At the rev-vdW-DF2 level, the reaction HBr* → Br* + H* on N/Ti-terminated TiN(100) (remark: this method missed its lab check; no saddle was found on the path; a reactant or product has no intact minimum) shows an E$_a$,app along the proposed path (gas-phase reactant as reference) of -0.30 eV. According to RPBE//rev-vdW-DF2, the reaction Al(C2H5)2(Cp)* → Al(C2H5)2* + (Cp)* on Al-terminated γ-TiAl(110) (remark: no saddle was found on the path; a reactant or product has no intact minimum; further bonds break past the saddle) has an E$_a$,app along the proposed path (gas-phase reactant as reference) of 0.46 eV. At the RPBE//rev-vdW-DF2 level, the reaction Ru(dmpd)2* → Ru(CH3C(CH)CHC(CH2)CH3)(dmpd)* + H* on Ru(0001) (dmpd: 2,4-dimethylpentadienyl) (remark: the barrier may be too low, as DFT didn't follow the whole path; no saddle, as the path falls straight to the products) shows an E$_a$,app along the proposed path (gas-phase reactant as reference) of 1.52 eV. At the RPBE//rev-vdW-DF2 level, the reaction AlBr3* → AlBr2* + Br* on Mo(321) (remark: no saddle, as the path falls straight to the products; a reactant or product has no intact minimum; further bonds break past the saddle) shows an E$_a$,app along the proposed path (gas-phase reactant as reference) of -2.24 eV. According to optB88-vdW//rev-vdW-DF2, the reaction O2* → 2 O* on Si-terminated PtSi(011) (axes b < a < c) (remark: the same calculation in rev-vdW-DF2 missed its lab check; it probably has a faster way to split; no saddle, as the path falls straight to the products; a reactant or product has no intact minimum) has an E$_a$,app along the proposed path (gas-phase reactant as reference) of -2.84 eV. According to RPBE//rev-vdW-DF2, the surface reaction MoF$_5$_ad → MoF$_4$_ad + F_ad on Si-terminated MoSi$_2$(112) (tetragonal phase) in the presence of 7.3 coadsorbed H per nm² (supercell area of 1.24 nm²) (remark: the layer rearranges into a higher form than its reference, and a lower one may exist; no saddle, as the path falls straight to the products; further bonds break past the saddle) has an E$_a$,app along the proposed path (gas-phase reactant as reference) of -0.82 eV. According to RPBE//rev-vdW-DF2, the loss of one H atom from adsorbed SiH$_2$Cl$_2$ to the Rh(111) surface, leaving SiHCl$_2$* and H* (remark: it probably has a faster way to split; no saddle was found on the path; a reactant or product has no intact minimum) has an E$_a$,app along the proposed path (gas-phase reactant as reference) of 0.23 eV. At the RPBE//rev-vdW-DF2 level, the reaction Al(CH3CH(CH2)CH3)3* → Al(CH3CH(CH2)CH3)2* + CH3CH(CH2)CH3* on Al-terminated θ-CuAl2(001) precovered with 2.7 CH3CH(CH2)CH3 per nm² (1.83 nm² cell) (remark: the layer rearranges into a higher form than its reference, and a lower one may exist; the search may have missed a lower arrangement of the layer; no saddle, as the path falls straight to the products) shows an E$_a$,app along the proposed path (gas-phase reactant as reference) of 2.40 eV. According to r²SCAN+rVV10//rev-vdW-DF2, the reaction Al(CH3)3* → Al(CH3)2* + CH3* on Al/Ni-terminated NiAl(110) precovered with 8.5 CO per nm² (supercell area of 0.94 nm²) (remark: the same calculation in rev-vdW-DF2 missed its lab check on clean surfaces' barriers; the barrier may be far too high, as the top wasn't joined to the reactant; any barrier to entering the layer is left out; no saddle, as the path falls straight to the products) has an E$_a$,app along the proposed path (gas-phase reactant as reference) of -0.13 eV. At the RPBE//rev-vdW-DF2 level, the reaction SiH2Cl2* → SiHCl2* + H* on Ir(111) (remark: it probably has a faster way to split; no saddle, as the path falls straight to the products; a reactant or product has no intact minimum) shows an E$_a$,app along the proposed path (gas-phase reactant as reference) of -0.14 eV. At the r²SCAN+rVV10//rev-vdW-DF2 level, the reaction Al(CH3CH(CH2)CH3)2(CH2CHCH2)* → Al(CH3CH(CH2)CH3)2* + CH2CHCH2* on Al/Co-terminated CoAl(110) (remark: the same calculation in rev-vdW-DF2 missed its lab check; no saddle, as the path falls straight to the products; the slab's lower magnetic state isn't used) shows an E$_a$,app along the proposed path (gas-phase reactant as reference) of -3.37 eV. According to RPBE//rev-vdW-DF2, the reaction SiHI3* → SiI3* + H* on Cu(111) (remark: it probably has a faster way to split; no saddle was found on the path; further bonds break past the saddle; the top lies below the separated reactants or products) has an E$_a$,app along the proposed path (gas-phase reactant as reference) of 0.43 eV. At the rev-vdW-DF2 level, the surface reaction HCl(ads) → Cl(ads) + H(ads) on Hf/N-terminated HfN(100) (remark: this method missed its lab check; probably too high; no saddle, as the path falls straight to the products; a reactant or product has no intact minimum) shows an E$_a$,app along the proposed path (gas-phase reactant as reference) of -0.43 eV. At the rev-vdW-DF2 level, the reaction SiH2I2* → SiH2I* + I* on Si-terminated C54-TiSi2(111) precovered with 17.6 Ti per nm² (1.36 nm² cell) (remark: this method missed its lab check on clean surfaces' barriers; no saddle, as the path falls straight to the products; a reactant or product has no intact minimum; further bonds break past the saddle) shows an E$_a$,app along the proposed path (gas-phase reactant as reference) of -5.40 eV. At the rev-vdW-DF2 level, the Co(CO)$_3$(NO)* fragmentation step giving Co(CO)$_2$(NO)* + CO* on an Co(0001) slab (remark: this method missed its lab check; it probably has a faster way to split; no saddle, as the path falls straight to the products) shows an E$_a$,app along the proposed path (gas-phase reactant as reference) of -2.69 eV. At the RPBE//rev-vdW-DF2 level, Br atom transfer from adsorbed TiBr$_4$ to the Al-terminated Al$_3$Ti(110) surface, leaving TiBr$_3$* (remark: no saddle was found on the path) shows an E$_a$,app along the proposed path (gas-phase reactant as reference) of -0.80 eV. According to r²SCAN+rVV10//rev-vdW-DF2, the loss of one Br atom from adsorbed WOBr$_4$ to the W(110) surface, leaving WOBr$_3$* and Br* (remark: the same calculation in rev-vdW-DF2 missed its lab check; no saddle, as the path falls straight to the products; a reactant or product has no intact minimum) has an E$_a$,app along the proposed path (gas-phase reactant as reference) of -6.08 eV. According to rev-vdW-DF2, the reaction Si2H6* → SiH3SiH2* + H* on Si-terminated Mo5Si3(110) (remark: this method missed its lab check; it probably has a faster way to split; no saddle, as the path falls straight to the products; a reactant or product has no intact minimum) has an E$_a$,app along the proposed path (gas-phase reactant as reference) of -1.33 eV. At the rev-vdW-DF2 level, the dissociation of SiBrI$_3$* into SiI$_3$* and Br* on the Si-terminated TiSi(210) surface (lattice parameters b < c < a) (remark: this method missed its lab check; it probably has a faster way to split; no saddle was found on the path) shows an E$_a$,app along the proposed path (gas-phase reactant as reference) of -2.21 eV. According to optB88-vdW//rev-vdW-DF2, the transfer of one N(CH$_3$)$_2$ group from adsorbed Mo(N(CH$_3$)$_2$)4 to the Si-terminated Mo$_3$Si(110) surface to leave adsorbed Mo(N(CH$_3$)$_2$)3 (remark: the same calculation in rev-vdW-DF2 missed its lab check; no saddle was found on the path) has an E$_a$,app along the proposed path (gas-phase reactant as reference) of -1.15 eV.